Computed values

| Formula | Space group | System | Functional | Near-Fermi-level density of states (DOS, window half-width ≈ 0.2 eV) [states/eV per atom] |
|---|---|---|---|---|
| intermetallic Au₃Ag₂ | C2/m | biaxially strained by -2.4% in the (001) plane | DFT (LDA) | 0.274 |